DFT results

compound; system; method; length of the new Si-F bond in the product [Å]; length of the new O-H bond in the product [Å]
(101) α-cristobalite SiO2 bearing 4.9 Si-H bonds per nm²; etch step (*O)3SiH + HF(g) + H2O(g) → (*O)2SiHF + *OH + H2O(g) (HF breaking the Si-O back bond, with H2O as the proton's relay), computational cell spanning 1.63 nm² in the surface plane; r²SCAN+rVV10; 1.59; 0.96